Simulation summary

At the HSE06 (partly with r2SCAN force constants) + T-matrix and Boltzmann transport level, a substitutional indium impurity at the carbon site in 3C-SiC (F4̄3m) (charge +2, 3 unpaired electrons, no free-carrier scattering) (remark: the same calculation in r2SCAN missed its lab check on dopants that give free carriers; the defect's scattering is probably a little low; leaves out scattering by the defect's spin or reorientation; may not be converged in the phonon mesh; from a small supercell, whose images affect the defect strongly) shows a 300 K lattice thermal conductivity at a defect density of 1E17 cm-3 of 538 W/mK, a lattice component of the thermal conductivity at 300 K with 1 × 10¹⁸ defects per cm³ of 519 W/mK, a lattice heat conductivity for 1 × 10¹⁹ defects per cubic centimeter at 300 K of 413 W/mK and a lattice contribution to the thermal conductivity at 300 K with 1 × 10²⁰ defects per cm³ of 182 W/mK.